Computed values

| compound | system | theory | remark | lowest unoccupied level of the slab (after the step, with any gaseous product gone, relative to vacuum) [eV] |
|---|---|---|---|---|
| SiC (4H polytype, (0001) surface, each top Si singly H-terminated) | etch step (*C)3Si• + CH3Cl(g) → (*C)3SiCl + CH3(g) (the dangling bond taking Cl from CH3Cl), 0.98 nm² cell | HSE06-D3(BJ)//r2SCAN+rVV10 | on the hexagonally stacked one of this polytype's two terraces | -3.25 |
| hydroxylated monoclinic HfO2(001), with 7.6 bridging OH per nm² | reaction O-H* + O-SiH(NMe2)2* → (O)2SiH(NMe2)* + HNMe2 (later ligand exchange; following O-H* + SiH(NMe2)3 → O-SiH(NMe2)2* + HNMe2; the grafted Si is bonded to one O of the surface), 1.06 nm² cell | HSE06-D3(BJ)//r2SCAN+rVV10 | - | -1.31 |